DFT results

At the time-dependent LDA level, BaBeCl4 (No. 88) shows an energy of the dominant peak in the electron energy-loss spectrum from time-dependent DFT of 23.7 eV.
At the GGA-PBEsol level, Li2BeGe (No. 160) shows a density of 2.89 g cm⁻³ and an electronic DOS g(EF) of 0.05 per eV per atom.